1. face-centered cubic W: DFT-PBEsol (remark: doubtful: the cell is unstable against strain in DFT) stiffness matrix element C11 92.48 GPa, stiffness matrix element C12 408.4 GPa, stiffness matrix element C44 -123.9 GPa
2. fcc Mo: DFT-PBE (remark: doubtful: the cell is unstable against strain in DFT) stiffness matrix element C11 109.8 GPa, stiffness matrix element C12 303.0 GPa, stiffness matrix element C44 -14.53 GPa
3. MoNi2 [I4/mmm]: PET-OMat-S (machine-learned potential) stiffness matrix element C11 190.3 GPa, stiffness matrix element C12 287.4 GPa, stiffness matrix element C13 173.0 GPa, stiffness matrix element C33 367.3 GPa, stiffness matrix element C44 113.7 GPa
4. SnBr2 [P-3m1], on the lattice of NiBr2: DFT (LDA) stiffness matrix element C11 113.6 GPa, stiffness matrix element C12 50.32 GPa, stiffness matrix element C13 119.3 GPa, stiffness matrix element C33 194.7 GPa, stiffness matrix element C44 74.40 GPa
5. rhombohedral Na2TaNbO6 [#148]: DFT-PBEsol (remark: doubtful: the cell is unstable against strain in DFT) stiffness matrix element C11 252.5 GPa, stiffness matrix element C12 78.69 GPa, stiffness matrix element C13 84.03 GPa, stiffness matrix element C33 253.9 GPa, stiffness matrix element C44 -13.24 GPa
6. cubic Ba4GeBr4 [#215]: DFT-PBE stiffness matrix element C11 27.67 GPa, stiffness matrix element C12 20.77 GPa, stiffness matrix element C44 -3.02 GPa
7. HfAg3C [Pm-3m]: MACE-MPA-0 (machine-learned potential) stiffness matrix element C11 160.1 GPa, stiffness matrix element C12 79.05 GPa, stiffness matrix element C44 -6.61 GPa
8. Sc2BN3 [P-3m1]: SevenNet-l3i5 (machine-learned potential) stiffness matrix element C11 149.3 GPa, stiffness matrix element C12 323.2 GPa, stiffness matrix element C13 116.5 GPa, stiffness matrix element C33 365.6 GPa, stiffness matrix element C44 -6.55 GPa
9. cubic CdZn2Sn [#216]: MACE-MPA-0 (machine-learned potential) stiffness matrix element C11 36.16 GPa, stiffness matrix element C12 54.69 GPa, stiffness matrix element C44 -17.98 GPa
10. Ni2CoSn [Fm-3m]: PET-OMat-S (machine-learned potential) stiffness matrix element C11 123.1 GPa, stiffness matrix element C12 162.5 GPa, stiffness matrix element C44 76.44 GPa
11. InGaSe3 [R3c]: SevenNet-0 (machine-learned potential) stiffness matrix element C11 47.19 GPa, stiffness matrix element C12 77.95 GPa, stiffness matrix element C13 14.77 GPa, stiffness matrix element C33 32.25 GPa, stiffness matrix element C44 0.22 GPa
12. trigonal V6BiN2 [#149]: PET-OMAD-S (machine-learned potential) stiffness matrix element C11 146.0 GPa, stiffness matrix element C12 260.0 GPa, stiffness matrix element C13 146.8 GPa, stiffness matrix element C33 271.0 GPa, stiffness matrix element C44 61.32 GPa
13. trigonal TaNbC [#164]: DFT (LDA) (remark: doubtful) stiffness matrix element C11 447.7 GPa, stiffness matrix element C12 199.0 GPa, stiffness matrix element C13 153.6 GPa, stiffness matrix element C33 448.2 GPa, stiffness matrix element C44 2.91 GPa
14. rhombohedral PbRuP2 [#160]: PET-OMat-S (machine-learned potential) stiffness matrix element C11 99.37 GPa, stiffness matrix element C12 76.69 GPa, stiffness matrix element C13 44.66 GPa, stiffness matrix element C33 59.08 GPa, stiffness matrix element C44 -5.21 GPa
15. tetragonal TiO2 [#137]: DFT-PBE (remark: doubtful: the cell is unstable against strain in DFT) stiffness matrix element C11 204.2 GPa, stiffness matrix element C12 356.1 GPa, stiffness matrix element C13 55.39 GPa, stiffness matrix element C33 117.1 GPa, stiffness matrix element C44 -136.1 GPa
16. trigonal SbGaP2 [#156]: DFT-PBE (remark: doubtful: the cell is unstable against strain in DFT) stiffness matrix element C11 103.1 GPa, stiffness matrix element C12 31.04 GPa, stiffness matrix element C13 8.81 GPa, stiffness matrix element C33 19.80 GPa, stiffness matrix element C44 -7.01 GPa
17. trigonal Li6CdIn5 [#156]: MACE-MPA-0 (machine-learned potential) stiffness matrix element C11 67.32 GPa, stiffness matrix element C12 23.00 GPa, stiffness matrix element C13 12.20 GPa, stiffness matrix element C33 74.72 GPa, stiffness matrix element C44 9.83 GPa
18. tetragonal CoNi3 [#123]: PET-OMat-S (machine-learned potential) stiffness matrix element C11 155.5 GPa, stiffness matrix element C12 250.0 GPa, stiffness matrix element C13 159.8 GPa, stiffness matrix element C33 299.4 GPa, stiffness matrix element C44 132.6 GPa
19. PbZnS2 [P3m1]: PET-OMat-S (machine-learned potential) stiffness matrix element C11 65.97 GPa, stiffness matrix element C12 26.67 GPa, stiffness matrix element C13 19.00 GPa, stiffness matrix element C33 46.72 GPa, stiffness matrix element C44 -12.61 GPa
20. rhombohedral Pb2SiC [#160]: MACE-MPA-0 (machine-learned potential) (remark: doubtful: it relaxed to a cell whose proportions differ from the given one's by over 8%) stiffness matrix element C11 41.24 GPa, stiffness matrix element C12 21.11 GPa, stiffness matrix element C13 6.91 GPa, stiffness matrix element C33 49.36 GPa, stiffness matrix element C44 -0.09 GPa
21. trigonal NaInB2C2 [#164]: PET-OMat-S (machine-learned potential) stiffness matrix element C11 441.0 GPa, stiffness matrix element C12 122.9 GPa, stiffness matrix element C13 21.90 GPa, stiffness matrix element C33 134.8 GPa, stiffness matrix element C44 -47.45 GPa
22. NbCr2CN2 [P3m1]: SevenNet-0 (machine-learned potential) stiffness matrix element C11 242.4 GPa, stiffness matrix element C12 258.2 GPa, stiffness matrix element C13 135.7 GPa, stiffness matrix element C33 520.2 GPa, stiffness matrix element C44 -23.26 GPa
23. tetragonal KGaCuAs2 [#115]: PET-OMAD-S (machine-learned potential) stiffness matrix element C11 66.00 GPa, stiffness matrix element C12 23.55 GPa, stiffness matrix element C13 19.41 GPa, stiffness matrix element C33 72.42 GPa, stiffness matrix element C44 -23.86 GPa
24. tetragonal ordered Sn0.25Si0.75 [#115], at the lattice parameters of GeSi3: GFN1-xTB (tight binding) stiffness matrix element C11 154.8 GPa, stiffness matrix element C12 80.38 GPa, stiffness matrix element C13 99.86 GPa, stiffness matrix element C33 141.4 GPa, stiffness matrix element C44 -19.96 GPa
25. cubic Ni3N4 [#227]: PET-OMAD-S (machine-learned potential) stiffness matrix element C11 259.6 GPa, stiffness matrix element C12 281.9 GPa, stiffness matrix element C44 63.89 GPa
26. Ru2CoPtSi8 [R-3m]: SevenNet-0 (machine-learned potential) stiffness matrix element C11 137.6 GPa, stiffness matrix element C12 150.5 GPa, stiffness matrix element C13 156.0 GPa, stiffness matrix element C33 193.3 GPa, stiffness matrix element C44 -21.99 GPa
27. cubic Pd2AuHg [#225]: DFT (LDA) (remark: doubtful: the cell is unstable against strain in DFT) stiffness matrix element C11 164.1 GPa, stiffness matrix element C12 195.4 GPa, stiffness matrix element C44 99.13 GPa
28. B2 TaRu: DFT-PBE (remark: doubtful: the cell is unstable against strain in DFT) stiffness matrix element C11 120.7 GPa, stiffness matrix element C12 317.0 GPa, stiffness matrix element C44 81.60 GPa
29. β-NbRu: PET-OMat-S (machine-learned potential) (remark: doubtful: the cell is unstable against strain in DFT) stiffness matrix element C11 199.1 GPa, stiffness matrix element C12 237.4 GPa, stiffness matrix element C44 56.54 GPa
30. hexagonal BeSc2P2Se [#187]: PET-OMat-S (machine-learned potential) (remark: doubtful: the cell is unstable against strain in DFT) stiffness matrix element C11 84.72 GPa, stiffness matrix element C12 40.60 GPa, stiffness matrix element C13 46.66 GPa, stiffness matrix element C33 160.2 GPa, stiffness matrix element C44 -9.28 GPa
31. trigonal LiCuB2Si2 [#164]: PET-OMat-S (machine-learned potential) stiffness matrix element C11 -188.4 GPa, stiffness matrix element C12 592.5 GPa, stiffness matrix element C13 15.77 GPa, stiffness matrix element C33 88.38 GPa, stiffness matrix element C44 -273.9 GPa
32. trigonal Pb2ZnSe3 [#164], at the lattice parameters of Pb2CdSe3: PET-MAD-S 1.6 (machine-learned potential) stiffness matrix element C11 31.59 GPa, stiffness matrix element C12 66.27 GPa, stiffness matrix element C13 31.38 GPa, stiffness matrix element C33 76.02 GPa, stiffness matrix element C44 10.45 GPa